When Cu5ZnAl2 (#141) is calculated with r²SCAN, the VLT (10 nm film) is 45 %, the bandwidth of hyperbolic dispersion is 0.00 eV and the absorptive part ε2 of the interband dielectric function averaged from 800 to 2500 nm is 2.9.

We ran r2SCAN+rVV10 on AgIn3Bi2 (#63) and found that its ε″ (interband, 3 eV) is 13 and its ε″ (interband, 5 eV) is 2.5.

When CsCuFe2Cl8 (C2/m) is calculated with r2SCAN+U+rVV10, the E(VB) − E(VB−1) in the spin channel of the valence-band maximum is 0.02 eV.

We ran r2SCAN+U on C8H8N2Na2O14U (P-1) and found that its elastic stiffness C24 is -2.5 GPa, its elastic stiffness C25 is -2.5 GPa, its elastic stiffness C26 is -20.7 GPa, its elastic stiffness C34 is -10.8 GPa, its elastic stiffness C35 is -4.5 GPa and its elastic stiffness C36 is -1.7 GPa.

We ran r2SCAN+rVV10 on BaSn4Bi2 (#12) and found that its ρλ figure of merit along the worst transport axis is 21.8 ×10⁻¹⁶ Ω m².

When Na2AgPdBr6 (#1) is calculated with r2SCAN+rVV10, the m(Pd) is 0.59 Bohr magnetons.

When MgAlSi (#62) is calculated with r²SCAN, the real part ε1 of the complex permittivity for 633 nm light is 0.25 and the absorptive part ε2 of the complex permittivity for 633 nm light is 19.

When Rb2Np3HfO12 (#166) is calculated with r²SCAN, the conduction-band density-of-states effective mass is 4.0 m_0, the effective conduction band density of states (300 K) is 2e+20 per cm³, the spacing of the two lowest conduction bands in the spin channel of the CBM is 0.03 eV, the valence-band density-of-states effective mass is 23 m_0, the effective density of states for holes at T = 300 K is 2.7e+21 per cm³ and the E(VB) − E(VB−1) in the spin channel of the valence-band maximum is 0.00 eV.

When Zr2Fe (#12) is calculated with r²SCAN, the net spin moment is 0.00 μB/atom.

When LiAlP2S6 (#15) is calculated with r2SCAN+rVV10, the aluminum 3p occupation number per atom is 1.7, the phosphorus 3p occupation number per atom is 2.9, the sulfur 3p occupation number per atom is 4.6 and the centroid of the occupied S 3p PDOS (E_VBM = 0) is -2.29 eV.

When MnNiAs (#189) is calculated with r²SCAN, the manganese 3d occupation number per atom is 5.6, the mean energy of the filled manganese 3d states measured from the Fermi level is -3.16 eV, the nickel 3d occupation number per atom is 8.9, the mean energy of the filled nickel 3d states measured from the Fermi level is -2.15 eV, the arsenic 4s occupation number per atom is 1.7 and the mean energy of the filled arsenic 4s states measured from the Fermi level is -12.51 eV.

When Ca3NiIn3Si2 (#189) is calculated with r²SCAN, the Ni quadrupolar coupling magnitude is 20.2 MHz, the highest ν_NQR(Ni) is 10.1 MHz, the Vzz(In) is -8.53 ×10²¹ V/m², the (Vxx − Vyy)/Vzz at the In site is 0.19, the In quadrupolar coupling magnitude is 159 MHz and the highest ν_NQR(In) is 26.4 MHz.

When IrTe2Cl (#160) is calculated with r2SCAN+rVV10, the mean net atomic charge of Ir from Bader analysis is -0.40 e, the mean net atomic charge of Te from Bader analysis is 0.44 e and the mean net atomic charge of Cl from Bader analysis is -0.48 e.

We ran r²SCAN on SrCu9Si2 (#141) and found that its formation energy from the elements is -0.13 eV atom⁻¹.

When VNiP2 (#62) is calculated with r²SCAN, the elastic stiffness C44 is 139 GPa, the elastic stiffness C55 is 90.2 GPa and the elastic stiffness C66 is 138 GPa.

When FrSn2Cl5 (I4/mcm) is calculated with r2SCAN+rVV10, the V/N is 31.0 A^3/atom.

We ran r²SCAN on LaNbAsO (P4/nmm) and found that its orbital-resolved DOS at EF for La 5d (eV⁻¹ per La atom) is 0.063, its orbital-resolved DOS at EF for La 4f (eV⁻¹ per La atom) is 0.024, its orbital-resolved DOS at EF for Nb 4d (eV⁻¹ per Nb atom) is 0.88, its orbital-resolved DOS at EF for As 4s (eV⁻¹ per As atom) is 0.014, its orbital-resolved DOS at EF for As 4p (eV⁻¹ per As atom) is 0.22 and its orbital-resolved DOS at EF for O 2p (eV⁻¹ per O atom) is 0.027.

When KEu4F10 (#87) is calculated with r²SCAN, the μ0M is 1.30 T and the degree of spin polarisation at the Fermi energy is 100 %.

When CsKNaBi (#164) is calculated with r2SCAN+rVV10, the elastic stiffness C11 is 27.4 GPa, the elastic stiffness C12 is 8.2 GPa, the elastic stiffness C13 is 6.7 GPa, the elastic stiffness C33 is 20.9 GPa, the elastic stiffness C44 is 7.7 GPa and the elastic stiffness C14 is -0.2 GPa.

When Sr2CuTaO6 (#225) is calculated with r²SCAN, the V/N is 12.2 A^3/atom.

We ran r²SCAN on YRh2Al5 (#71) and found that its CIELAB lightness is 79, its a* (CIELAB colour) is -1, its CIE b* is 1 and its CIELAB chroma C* is 1.

We ran HSE06 on K2N2Se (#15) and found that its computed energy gap is 2.78 eV.

We ran r²SCAN on Cu2CrTi3S8 (#166) and found that its formation energy from the elements is -1.25 eV atom⁻¹.

We ran r²SCAN on BaAuGa3 (Cmcm) and found that its barium 5p occupation number per atom is 5.9, its mean energy of the filled barium 5p states measured from the Fermi level is -13.47 eV, its gold 5d occupation number per atom is 9.6, its mean energy of the filled gold 5d states measured from the Fermi level is -4.92 eV, its gallium 4s occupation number per atom is 1.3 and its mean energy of the filled gallium 4s states measured from the Fermi level is -6.06 eV.